Computed values

When one Re atom on freestanding single-layer h-BN with an isolated B monovacancy is calculated with RPBE on r2SCAN+rVV10 geometries (remark: the same calculation in r2SCAN+rVV10 missed its lab check; a second code binds it more weakly), the depth of the deepest binding site below the free-atom energy (positive if bound) is 8.30 eV and the transition-state energy for penetration relative to the free atom is -7.00 eV.
We ran r2SCAN+rVV10 on one Au atom on free-standing monolayer h-BN with a four-atom hole (one B and its three neighbours) (remark: this method missed its lab check) and found that its depth of the deepest binding site below the free-atom energy (positive if bound) is 2.22 eV, its transition-state energy for penetration relative to the free atom is -2.10 eV, its energy relative to bulk Au at its deepest site is 1.60 eV, its energy change on moving one Au atom from the bulk to the transition state for crossing the sheet is 1.72 eV, its ΔE at the most stable site, relative to an adatom on the defect-free sheet is -1.68 eV and its energy of the penetration transition state referenced to the adatom on the pristine sheet is -1.56 eV.
We ran RPBE on r2SCAN+rVV10 geometries on one tantalum atom on an unsupported, defect-free monolayer of 1T-TiS2 (remark: the same calculation in r2SCAN+rVV10 missed its lab check; a lower state that displaces an atom of the sheet isn't counted) and found that its depth of the deepest binding site below the free-atom energy (positive if bound) is 6.93 eV.
When Ti on free-standing 1L h-BN with a V_B under +4% biaxial strain (tensile) is calculated with RPBE on r2SCAN+rVV10 geometries (remark: the same calculation in r2SCAN+rVV10 missed its lab check), the depth of the deepest binding site below the free-atom energy (positive if bound) is 11.28 eV, the transition-state energy for penetration relative to the free atom is -10.52 eV, the ΔE at the most stable site, relative to an adatom on the defect-free sheet is -10.69 eV and the energy of the penetration transition state referenced to the adatom on the pristine sheet is -9.93 eV.
We ran HSE06+rVV10 on r2SCAN+rVV10 geometries on one Ni atom on free-standing monolayer 1T-SnS2 with one S vacancy in the upper face (remark: the same calculation in r2SCAN+rVV10 missed its lab check) and found that its depth of the deepest binding site below the free-atom energy (positive if bound) is 4.28 eV, its transition-state energy for penetration relative to the free atom is -2.32 eV, its ΔE at the most stable site, relative to an adatom on the defect-free sheet is -0.95 eV and its energy of the penetration transition state referenced to the adatom on the pristine sheet is 1.01 eV.
When the P-S complex formed by replacing two Cu atoms with one P and one S in Cu (Fm-3m) (108-site supercell, 3.14 Å apart, on lattice sites 2.53 Å apart, sharing no host neighbours) is calculated with PBEsol on rescaled r2SCAN geometries (remark: the same calculation in r2SCAN missed its lab check on indium's pairs in Cu and Ag), the binding energy (positive for attraction) is 0.092 eV.
When single Ir atom on freestanding pristine graphene is calculated with rev-vdW-DF2 on r2SCAN+rVV10 geometries (remark: the same calculation in r2SCAN+rVV10 missed its lab check), the depth of the deepest binding site below the free-atom energy (positive if bound) is 1.51 eV and the transition-state energy for penetration relative to the free atom is 5.11 eV.
We ran rev-vdW-DF2 on r2SCAN+rVV10 geometries on a single Zr atom on free-standing graphene with a 3-atom vacancy cluster (trivacancy) (remark: the same calculation in r2SCAN+rVV10 missed its lab check) and found that its depth of the deepest binding site below the free-atom energy (positive if bound) is 9.03 eV, its transition-state energy for penetration relative to the free atom is -8.96 eV, its ΔE at the most stable site, relative to an adatom on the defect-free sheet is -6.88 eV and its energy of the penetration transition state referenced to the adatom on the pristine sheet is -6.81 eV.
We ran r2SCAN+rVV10 on Ru adatom on free-standing 1L 1H-MoSe2 with a MoSe6 nanopore (one Mo and all six Se bonded to it absent) (remark: this method missed its lab check; includes a lasting relaxation of the sheet; the empty opening is metastable; a lower state that displaces an atom of the sheet isn't counted) and found that its depth of the deepest binding site below the free-atom energy (positive if bound) is 6.55 eV, its energy relative to bulk Ru at its deepest site is 0.13 eV and its ΔE at the most stable site, relative to an adatom on the defect-free sheet is -4.08 eV.
When the Mo_Al-O_i pair in Al2Cu (I4/mcm) (structure: θ phase, supercell size: 96 sites) is calculated with PBEsol on rescaled r2SCAN geometries (remark: not checked against measurements; the interaction reaches far, so further shells and periodic images may matter), the E_bind for the most energetically favourable geometry found (positive if bound) is 0.192 eV.
We ran HSE06+rVV10 on r2SCAN+rVV10 geometries on one Y adatom on freestanding monolayer h-BN with a ring vacancy of six atoms whose 6 edge atoms each bear one H (remark: the same calculation in r2SCAN+rVV10 missed its lab check) and found that its depth of the deepest binding site below the free-atom energy (positive if bound) is 0.88 eV, its transition-state energy for penetration relative to the free atom is -0.12 eV, its ΔE at the most stable site, relative to an adatom on the defect-free sheet is -0.36 eV and its energy of the penetration transition state referenced to the adatom on the pristine sheet is 0.40 eV.
We ran RPBE on r2SCAN+rVV10 geometries on one lithium atom on an unsupported, defect-free monolayer of 1T-PtSe2 (remark: the same calculation in r2SCAN+rVV10 missed its lab check) and found that its depth of the deepest binding site below the free-atom energy (positive if bound) is 1.71 eV and its transition-state energy for penetration relative to the free atom is -0.10 eV.